Computed values

- tetragonal KNa2AsO4 in I-42m, substitutional tin impurity at the arsenic site (Sn_{As}), substitution level 1/4: DFT-r2SCAN total spin moment per cell 1 μ_B, largest on-site spin moment 0.200 μ_B
- rhombohedral SnGeSeTe in R3m: DFT-r2SCAN (remark: doubtful) directionally averaged hole effective mass (harmonic mean) 0.186 m₀
- CdI2-type magnesium iodide in P-3m1, free-standing 2D crystal, 3 monolayers: LDA (VWN) average electron effective mass 0.39 m₀
- orthorhombic MgCdZn2Ge2O8 in Imm2: DFT-PBEsol (remark: doubtful) directionally averaged hole effective mass (harmonic mean) 2.729 m₀
- Mo3Fe2CoB3 in Amm2: MACE-MPA-0 (machine-learned potential) formation energy -0.36 eV per atom
- orthorhombic Zr2NiZnGe2 in Immm: DFT-PBEsol density of states within about 0.2 eV of the Fermi energy 0.409 states/eV per atom
- WMo2C3 in Cm, (010) surface, 5.8 Å film: DFT-r2SCAN density of states within about 0.2 eV of the Fermi energy 0.490 states/eV per atom
- monoclinic Ga4AsPSb2 in Pm, neutral phosphorus self-interstitial (P_{i}), simulation box of 32 atoms: HSE06+D3(BJ) calculated largest eigenvalue gap in the neighborhood of the Fermi level 0.648 eV, calculated energy gap between occupied and unoccupied states 0.648 eV, total spin moment per cell 1 μ_B, largest on-site spin moment 0.199 μ_B
- CaHfIrZn in F-43m, (110) surface, 4.7 Å film: PET-MAD-S 1.6 (machine-learned potential) specific surface energy 0.77 J m⁻²
- Pb2AlTaO6 in Fm-3m: revPBE directionally averaged hole effective mass (harmonic mean) 0.487 m₀, Hill shear modulus 84.13 GPa, E_Hill 215.4 GPa, C11 244.3 GPa, C12 122.6 GPa, C44 104.5 GPa
- CoFe, thin film exposing the (110) face, thickness ~8 Å, Pt replacing the outermost Fe atoms: DFT-PBE magnetic moment per atom 1.69 μ_B/atom
- cubic MgZnAl4O8 in F-43m, neutral oxygen vacancy (V_{O}) (next to 3 Al and 1 Mg), simulation box of 28 atoms: DFT-PBEsol mean outward relaxation of the nearest neighbours around the defect -0.050 Å, maximum change in position of a host atom 0.189 Å
- Ga3Al2AsSb4 in Cm, (010) surface, 4.3 Å film: DFT-PBEsol mean nearest-neighbor separation 2.535 Å, film thickness t from the outermost nuclear positions 2.977 Å, minimum interatomic distance 2.409 Å
- monoclinic SnGeO4 in P2/c, substitutional nitrogen impurity at the oxygen site (N_{O}) (next to 1 Ge and 2 Sn), substitution level 1/16: SCAN total spin moment per cell 1 μ_B, largest on-site spin moment 0.634 μ_B
- B20 NiSi in P213, (001) surface, 4.5 Å film: PW91 WF 4.65 eV; vs measured: NiSi (Pnma): work function = 4.7 eV
- triclinic TaNbTe5Se3 in P1: DFT-PBEsol mean Se–neighbor distance (5 nearest neighbors) 2.875 Å